Computed values

CaCu2Se2 (space group No. 164)
functional: DFT-HSE06
remark: without LO-TO splitting
highest phonon wavenumber at q = 0 (without LO–TO splitting): 215 1/cm